DFT results

ordered GaP0.5As0.5, (010) slab, thickness ≈ 14 Å, indexed as {11-20} in the underlying hexagonal cell, Sb substituted for the outermost As / DFT-PBEsol / mean distance to the closest neighbouring atom 2.348 Å / thickness excluding van der Waals radii 12.76 Å / substituent–host nearest-neighbor distance in the film 2.543 Å
Y5Rh2Pt (space group #69), Y_i^{0} defect, vs. pure elements, 32 atoms/cell / DFT-PBEsol (remark: doubtful: a reported test of magnetic order or of stability may not show what is said of it) / defect formation energy 2.53 eV
Sn2InSbSe5 (space group #36), two-dimensional (2D) nanosheet, 2-layer slab / HSE12s / computed E_g 1.23 eV
Bi2CN17 (space group #1), intermediate defect pair / DD-r2SCANH / computed maximum gap around the Fermi energy 2.533 eV / computed energy of the lowest unoccupied state relative to the highest occupied state 2.533 eV / total spin moment per cell 2 μ_B / maximum local spin moment 0.412 μ_B
CuZrP2 (space group P4/nmm), (100) surface, 7.1 Å film / DFT (r2SCAN) / workfunction 4.65 eV
K2TlSbCl6 (space group #146), V_K^{0} defect (site 1 of 2), periodic cell with 30 atoms / DFT (r2SCAN) / average nearest-neighbor outward relaxation at the defect site 0.171 Å / maximum host-atom displacement Δr_max 0.329 Å
NiTeS2 (space group #166) / DFT (r2SCAN) / formation enthalpy -0.19 eV atom⁻¹
ScSbSe2Te, As_Te defect (next to 3 Sb) in a sheet, 1/6 substitution / vdW-DF3-opt2 (remark: doubtful: it includes the strain energy of another functional's geometry) / ΔE_sub 0.49 eV
Mo5Se8Te2, Sc substituting for Mo (site 4 of 5) in a sheet, 20% Sc / DFT-PBEsol (remark: doubtful: the moment doesn't fit the electron count, so bands are partly filled on this k-mesh) / computed maximum gap around the Fermi energy 0.476 eV / computed energy of the lowest unoccupied state relative to the highest occupied state 0.000 eV
HfVN2 (space group #123) / DFT (r2SCAN) / mean density of states in a window of roughly ±0.4 eV centred on E_F 0.762 states/eV per atom
AgSn5Sb4 (space group Fmmm), Al substituting for Sn (next to 1 Ag and 5 Sb), 1 in 15 / DFT-PBEsol / ΔE_sub 0.23 eV
Pb8SSe3Te4 (space group R-3m), Cl substituting for Se, 1 in 6 / hybrid DFT (HSE06) (remark: doubtful: it includes the strain energy of another functional's geometry) / ΔE_sub 0.11 eV